Simulation summary

When In7Li (Fm-3m) is calculated with AM05 (remark: doubtful), the density of states N(E) averaged over approximately EF ± 0.2 eV is 0.421 states/eV per atom. When Cu3V (P63/mmc) (lattice fixed to that of VPd3) is calculated with MACE-MPA-0 (machine-learned potential), the single-crystal elastic constant C44 is 28.71 GPa, the Hill-averaged Poisson ratio is 0.244, the vL (polycrystal) is 3.727 km/s, the aggregate shear-wave velocity VS is 2.168 km/s and the Debye temperature from elastic wave velocities is 291.4 K.